TiGeO₄(001) surface (#14), 7.4 Å film; rigid-ion Morse (force field); surface energy 1.92 J/m2